Computed values

When the neutral V_La defect in tetragonal MgLaSn (I4/mmm) (30-site supercell, all Δμ = 0 relative to the elemental phases) is calculated with LDA (remark: doubtful: it includes the strain energy of another functional's geometry), the E_form is 3.61 eV.
We ran r2SCAN on a (1 0 0)-oriented tetragonal SrFeRhAs2 surface (I-4m2) (thickness t = 4.0 Å) and found that its largest atomic spin magnetic moment is 2.756 μB.
When monoclinic Ba8Pt3Pd2 (C2/m) is calculated with PBEsol (remark: without LO-TO splitting), the maximum zone-center phonon frequency (no LO-TO splitting) is 118 1/cm.
When the N_O defect (site 1 of 4) in orthorhombic TiI2O7 (Cmc2_1) (on 1 of 28 sublattice sites) is calculated with PBEsol, the total magnetization of the cell is 1 μB and the largest atomic spin magnetic moment is 0.560 μB.
We ran PBEsol on the Zn_As defect (next to 4 Y and 2 Zr) in orthorhombic Y3ZrAs4 (Cmmm) (on 1 of 16 sublattice sites) and found that its energy of substitution is 2.75 eV.
When tetragonal NiIn3 (P4_2/mnm) is calculated with PBEsol, the average volume per atom is 20.7 Å³ per atom.
When monoclinic NbWMo2Te8 (Pm) is calculated with r2SCAN+D3(BJ)-ATM, the DOS within ~0.4 eV of EF is 0.327 states/eV per atom.
We ran PBEsol on a (11-20)-oriented film of Ca2N (roughly 7 Å in thickness, outermost Ca sites occupied by Sr) and found that its work function Φ is 2.12 eV.